DFT results

1. HfSrC3N6 (space group R3): PBE0@PBE calculated band-gap energy 5.7 eV
2. VCuKN2 (space group P-4m2): HSE net spin moment 0.2 Bohr magnetons per atom